DFT results

r2SCAN meta-GGA gives VPBr in P-6m2, no. 187 (remark: doubtful) a density of states within about 0.2 eV of the Fermi level of 0.539 states/eV per atom.
DFT (PBEsol) gives Mn<sub>2</sub>SSe in P-6m2, no. 187 (under 5 GPa) (remark: doubtful) a density of states within about 0.2 eV of the Fermi level of 0.272 states/eV per atom.